Computed values

* SrAl2Te4 (P4/nbm), (101) surface, 7.7 Å film: LDA ionization energy 5.38 eV
* BiTiZn, thin film exposing the (001) face, thickness ≈ 14 Å, indexed as {001} in the underlying tetragonal cell: PBEsol density of states within about 0.2 eV of the Fermi level 0.644 states/eV per atom
* HgNaO4P (Cmcm, no. 63), As_P defect, substitution level 1/4: vdW-DF3-opt1 substitution energy 4.30 eV
* HfO8Sn3 (P2, no. 3): HSE06 volume 11.9 Å³/atom
* Ti4AlSnC2 (P-6m2): r²SCAN volume 14.4 Å³/atom
* InAl2C (P63/mmc), (10-10) surface, 13.5 Å film: PET-OMAD-S (machine-learned potential) surface energy 1.19 J/m2
* InAlN2 (Cm), Sb substituting for N (site 2 of 6), 1 in 16: r²SCAN lattice constant a 10.90 Å, lattice constant b 6.746 Å, lattice constant c 8.036 Å, mean distance from the doped site to its 4 nearest neighbours 2.469 Å, change in volume per atom 6.863 %
* Co2Ni2Pd, thin film exposing the (10-11) face, around 9 Å in thickness, indices relative to the ordered structure's axes, outermost Pd exchanged for Pt: AM05 work function 4.52 eV
* C2N2TaZr3 (R-3m, no. 166): PBEsol elastic constant C33 481.2 GPa, elastic constant C44 213.9 GPa, Poisson's ratio (Hill average) 0.228, longitudinal speed of sound in a polycrystal 7.669 km/s, transverse speed of sound in a polycrystal 4.553 km/s, elastic Debye temperature 659.8 K
* HT-GePtTi(001) surface, 3.7 Å thick layer: r²SCAN surface energy 1.80 J/m2
* HfZrCS (R3m), neutral S interstitial, 28-atom cell: r²SCAN largest shift of a host atom 0.465 Å
* FeTi4(110) surface (I4/m, no. 87), 15.0 Å thick layer: HSE06 density of states within about 0.2 eV of the Fermi level 0.685 states/eV per atom
* Ru3NiCu3 (Fmm2): PBEsol volume 12.2 Å³/atom
* Hg2Mo2O7 (P2/c, no. 13), vanadium substitutional on Mo, substitution level 1/8: r²SCAN mean distance from the doped site to its 4 nearest neighbours 1.769 Å
* Ta2W (Cmcm), (110) surface, 9.4 Å film: EAM (force field) surface energy 2.61 J/m2
* Au8Ca3Sn3 (P-1, no. 2), V_Au[0] defect (10-fold site), supercell of 28 atoms: LDA density of states within about 0.4 eV of the Fermi level 0.382 states/eV per atom
* ScTiP (P4/nmm), neutral Ti-on-P antisite, 48-atom cell: r²SCAN mean outward shift of the defect site's first shell of neighbours 0.037 Å, largest shift of a host atom 0.077 Å
* ordered Ba0.25Sr0.75S (P4/mmm, no. 123): HISS theoretical band gap 3.69 eV
* Na6OTe2(10-10) surface (P-3m1, no. 164), 17.6 Å thick layer: PBEsol surface energy 0.40 J/m2
* Pt7Ti (I4/mmm, no. 139): MACE-MPA-0 (machine-learned potential) lowest optical phonon at the zone centre (negative if imaginary) 76.69 cm⁻¹
* Al2Ir3Mo (P4/mmm, no. 123): MACE-MPA-0 (machine-learned potential) lowest optical phonon at the zone centre (negative if imaginary) 84.22 cm⁻¹
* double perovskite La2LiO6Sb(010) surface, 11.5 Å thick layer: PBEsol electron affinity 3.42 eV
* FeNiSi2Zr (I-4m2, no. 119): r²SCAN volume 13.5 Å³/atom
* SSeTlY(11-20) surface (P63mc, no. 186), 4.0 Å thick layer: HISS (remark: doubtful: it includes the strain energy of another functional's geometry) surface energy 0.48 J/m2